Rb₂S₃ [#36] | GLLB-SC (remark: doubtful) | hole effective mass (harmonic mean over directions) 4.619 m_0
Al₂Ga₃In₃N₈ [#8], +3% biaxial strain in the (100) plane | PBE | hole effective mass (harmonic mean over directions) 0.353 m_0 | strain energy E_s 21.61 meV atom⁻¹ | mean in-plane stress (negative in compression) 8.439 GPa
1T-HfSe2 [P-3m1], -1.5% biaxial strain in the (0001) plane | rev-vdW-DF2 (remark: doubtful: the gap is so narrow that the bands may be inverted) | hole effective mass (harmonic mean over directions) 0.245 m_0
AlInMgO₄ [#74] | PBEsol | hole effective mass (harmonic mean over directions) 1.403 m_0
AlB3N4 [Imm2] | PBE+D3(BJ) (remark: doubtful) | hole effective mass (harmonic mean over directions) 1.105 m_0
NbTaLi₂O₆ [#148], at 4 GPa | PBE | hole effective mass (harmonic mean over directions) 1.644 m_0
PbZrSr₂O₆ [#123] | LDA (remark: doubtful) | hole effective mass (harmonic mean over directions) 1.374 m_0
AlLaO₃ [#74], -1% biaxial strain in the (001) plane | PBE+D3 (remark: doubtful) | hole effective mass (harmonic mean over directions) 1.024 m_0
InGa5P3As3 [Cm], -2.25% biaxial strain in the (001) plane, other dimensions held | r²SCAN | hole effective mass (harmonic mean over directions) 0.227 m_0 | strain energy E_s 13.88 meV atom⁻¹ | mean in-plane stress (negative in compression) -4.597 GPa
NbAlO₄ [#60], +2.4% biaxial strain in the (001) plane, other dimensions held | r²SCAN | hole effective mass (harmonic mean over directions) 1.538 m_0 | strain energy E_s 19.77 meV atom⁻¹ | mean in-plane stress (negative in compression) 12.46 GPa
ScBiO2S [I4mm] | revPBE | hole effective mass (harmonic mean over directions) 0.610 m_0
KNaSbNbO₆ [#216] | mBJ (remark: doubtful) | hole effective mass (harmonic mean over directions) 1.851 m_0
Ti₂SnPbO₆ [#123] | PBEsol | hole effective mass (harmonic mean over directions) 0.386 m_0 | modulus of rigidity (Hill average) 95.61 GPa | E_Hill 245.8 GPa | elastic constant C11 318.5 GPa | elastic constant C12 127.3 GPa
Ti₂PbSrO₆ [#123], -2% biaxial strain in the (001) plane | PBEsol | hole effective mass (harmonic mean over directions) 0.714 m_0
K2NiF4-type Ca2SiO4 [I4/mmm], +1% biaxial strain in the (110) plane | LDA (remark: doubtful) | hole effective mass (harmonic mean over directions) 1.074 m_0
TiHfPb₂O₆ [#99] | PBEsol | hole effective mass (harmonic mean over directions) 0.512 m_0
PbFCl [#194], -1% uniaxial strain along [0001] | PBE | hole effective mass (harmonic mean over directions) 1.032 m_0 | strain energy E_s 0.274 meV atom⁻¹ | σ (uniaxial, tension positive) -0.329 GPa
GaBP₂ [#156], +1.6% biaxial strain in the (0001) plane | PBE+D3(BJ) | hole effective mass (harmonic mean over directions) 0.321 m_0 | strain energy E_s 5.681 meV atom⁻¹ | mean in-plane stress (negative in compression) 3.660 GPa
SrSnO2 [P4mm] | r2SCAN+rVV10 | hole effective mass (harmonic mean over directions) 0.715 m_0
Ta₂O₅ [#65] | PBEsol | hole effective mass (harmonic mean over directions) 2.109 m_0
BaNiF4 [Cmc21] | LAK (remark: doubtful) | hole effective mass (harmonic mean over directions) 7.649 m_0
Mo₂S₃Te [#156], -4.5% biaxial strain in the (0001) plane, other dimensions held | GLLB-SC | hole effective mass (harmonic mean over directions) 0.786 m_0
HfSiC₂ [#186] | PBE (remark: doubtful) | hole effective mass (harmonic mean over directions) 1.272 m_0
ZrPI, sheet, +2% biaxial strain in its plane | PBEsol | hole effective mass (harmonic mean over directions) 0.355 m_0 | strain energy E_s 6.783 meV atom⁻¹ | mean normal membrane stress (tension positive) 1.254 N/m
Ga₂Al₇P₃As₆ [#8] | LDA | hole effective mass (harmonic mean over directions) 0.229 m_0
hexagonal BN | rev-vdW-DF2 (remark: doubtful) | hole effective mass (harmonic mean over directions) 0.931 m_0
cubic perovskite TiSrO₃ | AM05 (remark: doubtful) | hole effective mass (harmonic mean over directions) 1.139 m_0
Zr₂PbBaO₆ [#123], +1% biaxial strain in the (001) plane | LDA (remark: doubtful) | hole effective mass (harmonic mean over directions) 1.481 m_0
MgSnO₂ [#99] | r2SCAN+rVV10 (remark: doubtful) | hole effective mass (harmonic mean over directions) 1.594 m_0
V₆Na₃N₁₁ [#100], +2.4% biaxial strain in the (100) plane | r²SCAN | hole effective mass (harmonic mean over directions) 1.754 m_0 | strain energy E_s 5.055 meV atom⁻¹ | mean in-plane stress (negative in compression) 2.459 GPa
Sc₂O₂S [#194], +1.5% uniaxial strain along [1-100], other dimensions held | rSCAN | hole effective mass (harmonic mean over directions) 0.854 m_0
PAsO₄ [#62], -0.8% biaxial strain in the (001) plane | PBE+D3(BJ) | hole effective mass (harmonic mean over directions) 2.803 m_0 | strain energy E_s 0.497 meV atom⁻¹ | mean in-plane stress (negative in compression) -0.746 GPa